Simulation summary

r2SCAN predicts that Y$_4$RuAg$_3$ (P4/mmm, No. 123) has a DOS(E$_F$) of 0.67 per eV per atom.

r2SCAN gives Ni$_2$Pd$_6$Cu (Fmmm, No. 69) a DOS(E$_F$) of 0.88 per eV per atom.

r2SCAN gives Lu-123 (Ba$_2$LuCu$_3$O$_7$) a DOS(E$_F$) of 0.19 per eV per atom.

r2SCAN gives V$_3$Ru$_5$ (Cmmm, No. 65) a DOS(E$_F$) of 0.64 per eV per atom.